First-principles data

Q: What does HSE06@PBE give for cubic F3 Mg3 N1 (space group Pm-3m) (ε_biax = -1.2% in the (111) plane)?
A: The calculated band-gap energy is 5.34 eV.